First-principles data

crystal & symmetry & method & ΔE_f [eV/atom] \\
\hline
MgLi7 & P-6m2 & PBEsol & -0.02 \\